First-principles data

AlRu in No. 221, Nb randomly substituted for Al, c = 11.8/100 per lattice site, or 24% relative to Al sites only by GGA-PBEsol -> minimum interatomic distance r_min for Nb-Nb pairs 3.05 Å, shortest Nb–Al distance 2.89 Å, shortest Nb–Ru distance 2.55 Å, minimum interatomic distance r_min for Al-Al pairs 2.92 Å, shortest Al–Ru distance 2.56 Å, minimum interatomic distance r_min for Ru-Ru pairs 2.88 Å